Calculated properties

We ran DFT-HSE06 on Pt substituting for Ni (site 2 of 2) in RuNi4Si10 [C2/m] (1 in 12) and found that its DOS within ~0.4 eV of E_F is 0.187 states/eV per atom. We ran PBEsol+DMFT on ScFe₄Si₂ [P4₂/mnm] and found that its maximum PM-phase persistent d-shell moment is 0.641 Bohr magnetons and its maximum short-time (τ = 0) d-shell moment is 1.847 Bohr magnetons.